First-principles data

The (11-20) surface plane of ordered Mg0.5Zn0.5S0.5Se0.5 (P3m1) (10.1 Å film) was studied in SCAN, where its valence band maximum below the vacuum level equals 6.36 eV. Within PET-MAD-S 1.6+D3(BJ) (machine-learned potential), Rb2KF3 (C2/c) is found to have an atomic volume of 20.7 A^3/atom. Within DFT (PBEsol), the (100) surface plane of TiNiGe (Pnma) (12.4 Å film) is found to have a work function Φ of 2.98 eV. Within LDA (VWN), the (100) surface plane of titanium monosilicide (Cmmm) (10.9 Å film) is found to have a DOS within ~0.2 eV of E_F of 0.690 states/eV per atom. Within DFT (PBEsol), Zr substituting for Ti (next to 2 Au, 4 Cu and 8 Ti) in Ti2AuCu (P4mm) (25% Zr) is found to have a DOS within ~0.4 eV of E_F of 0.596 states/eV per atom. WMo2Si6 (C222) was studied in rSCAN, where its computed HOMO-LUMO energy gap ΔE_HL equals 0.023 eV. Within revPBE, ordered In0.5Al1.5O3 (R3) is found to have an average high-frequency dielectric constant of 3.678. A two-dimensional crystal of Sb2OTe2 (C2/m) (2 layers) was studied in PBE+D3(BJ), where its electron effective mass equals 1.10 m_e. A neutral As interstitial in gray As (R-3m) (32-atom cell, from the pure elements) was studied in PBE+D3(BJ) (remark: doubtful: it includes the strain energy of another functional's geometry), where its E_form equals 2.26 eV. Within SCAN, a Zn dopant on a Si site (ZnSi) in A15 trichromium silicide (12.5% Zn) is found to have a DOS within ~0.4 eV of E_F of 0.638 states/eV per atom. The (010) surface plane of ordered BiSbS1.5Te1.5 (Cm) (6.2 Å film) was studied in HSE06 hybrid DFT (remark: doubtful: the cell's symmetry or starting geometry may have kept it from a lower structure), where its CBM depth below vacuum equals 4.52 eV. Within DFT (PBEsol), a B dopant on a Si site (BSi) (site 1 of 2) in hafnium silicate (P2_1) (1 in 4) is found to have a substitution energy E_sub of 4.28 eV.